{"formula": "TaReTe4", "sg": "Pmma", "xc": "PBE", "magnetic moment [μB/atom]": 0.00}